Computed values

## BaNdInO4 (Cmcm, no. 63)
DFT-r2SCAN results
remark: 4f levels left out
computed VBM–CBM gap: 3.40 eV

## BeP2O6 (P43212, no. 96)
r2SCAN+rVV10 results
density: 2.67 g/cm³
E_compound − E_competing phases: 21 meV per atom
E_coh per atom: 5.64 eV per atom

## HgPSeS2 (P-1, no. 2)
rev-vdW-DF2 results
computed VBM–CBM gap: 1.21 eV

## Y2RhH2 (I4/mmm, no. 139)
DFT-r2SCAN results
phonon-limited resistivity at 300 K along the most conductive direction (r2SCAN): 10.03 uOhm cm
resistivity ratio of the least conductive to the most conductive direction at the r2SCAN level: 1.71
phonon-limited resistivity at 77 K from the Ziman formula (r2SCAN): 1.91 uOhm cm
phonon-limited temperature coefficient of resistivity α (r2SCAN, 300 K): 0.388 % per K
Drude transport lifetime τtr at T = 300 K: 22.0 fs
plasma energy ħω_p (r2SCAN): 4.37 eV

## Pb2ZrSn4F16 (C2/c, no. 15)
r2SCAN, of the electrons alone, at long wavelengths results
Δn: 0.022
refraction index: 1.794

## BiGaTeO6 (P-31c, no. 163)
DFT-HSE06 results
ΔEf: -1.34 eV per atom

## ThZnAsN (P4/nmm, no. 129)
DFT-HSE06 results
computed VBM–CBM gap: 1.10 eV

## CsAs4O6Cl (P6/mmm, no. 191)
r2SCAN+rVV10 results
ΔEf: -1.49 eV per atom

## PdPtTe2 (R3m, no. 160)
vdW-DF-cx results
average volume per atom: 22.5 Å³ per atom

## KTa(BO3)2 (R-3, no. 148)
DFT-r2SCAN results
ΔEf: -2.77 eV per atom

## NaNbN2 (R-3m)
r2SCANh results
computed smallest valence-to-conduction band separation at the same k-point: 2.19 eV
density: 5.05 g/cm³

## NaGa(SO4)2 (C2/m, no. 12)
r2SCAN, of the electrons alone, at long wavelengths results
refraction index: 1.594
Δn: 0.052